Calculated properties

Within optB86b-vdW, ZrNbN2 (zirconium niobium nitride) (R-3m, no. 166) (remark: doubtful: it includes the strain energy of another functional's geometry) is found to have a configurational energy (P3m1 ordering taken as zero) of -10.61 meV atom⁻¹.
Cr3MoO12 (chromium molybdenum oxide) (I4mm, no. 107) was studied in GGA-PBEsol, where its mean atomic volume equals 14.2 Å3/atom.